- ThZr6Ni7In3PbBi3 [R3, #146], temperature: 900, bands: hse06, doping: 19: Boltzmann transport at a constant relaxation time (r2SCAN's bands fitted to HSE06's, with spin-orbit coupling) Seebeck coefficient at 900 K and a hole concentration of 10¹⁹ cm⁻³ in the constant relaxation time approximation -76 μV/K, hole inertial (conductivity) effective mass at 900 K for p = 10¹⁹ cm⁻³ 1.58 m_e, complexity factor at 900 K under 10¹⁹ cm⁻³ hole doping 1.5, power factor S²σ at optimal hole doping at 900 K for a relaxation time of 10 fs 31.1 μW/(cm K²), p-type PF_max (best axis, 900 K, τ = 10 fs) 32.6 μW/(cm K²), best-to-worst-axis S²σ ratio at 900 K, at the hole concentration that maximizes the best-axis S²σ 1.1
- KBaSb [F-43m], temperature: 900, bands: hse06, doping: 19: Boltzmann transport at a constant relaxation time (r2SCAN's bands fitted to HSE06's, without spin-orbit coupling) Seebeck coefficient at 900 K and a hole concentration of 10¹⁹ cm⁻³ in the constant relaxation time approximation 653 μV/K, hole inertial (conductivity) effective mass at 900 K for p = 10¹⁹ cm⁻³ 3.38 m_e, complexity factor at 900 K under 10¹⁹ cm⁻³ hole doping 2.0, power factor S²σ at optimal hole doping at 900 K for a relaxation time of 10 fs 53.1 μW/(cm K²), p-type PF_max (best axis, 900 K, τ = 10 fs) 53.1 μW/(cm K²), best-to-worst-axis S²σ ratio at 900 K, at the hole concentration that maximizes the best-axis S²σ 1.0